{"compound": "amorphous-phase InGaZnO4", "system": "O atom (bonded to 1 In, 1 Ga and 2 Zn; 3.23 Å from the defect) at interstitial H (charge -1; as a hydroxyl; nearest metals Ga at 2.4 Å, Ga at 2.5 Å, Zn at 2.8 Å, Ga at 2.9 Å and Ga at 3.1 Å)", "method": "LAK on r²SCAN geometries", "remark": "such values missed their lab check; a learned potential made the glass; metals trap two of the electrons, and in HSE06 such forms are almost never as stable as charge +1", "¹⁷O NMR quadrupolar coupling parameter C_Q [MHz]": 1.99}